First-principles data

HISS predicts that an undercoordinated Si atom with three O neighbours near the interface of 4H-SiC/SiO2 on the polar faces of the 4H-SiC (4.6 Å into the amorphous SiO2 from interface 1, the Si face, (0001), of 4H-SiC against SiO2, total charge 0, reaction: Si-Cl + H2O → Si-OH + HCl) (remark: one path at one site in one model; the bonds that change differ from those named; an end point may not be fully relaxed; the path dips below its end; the products have a lower arrangement; not checked against measurements) has an EFS relative to isolated neutral passivated site + H2O(g) of -0.07 eV.
HSE06 gives a Ge dangling bond (backed by three Ge) near the interface of GeO2 on Ge(001) (0.9 Å into the Ge from interface 1, total charge 0, reaction: Ge-H + H2O → Ge-OH + H2) (remark: one path at one site in one model; the products have a lower arrangement; not checked against measurements) an EFS relative to isolated neutral passivated site + H2O(g) of 1.09 eV.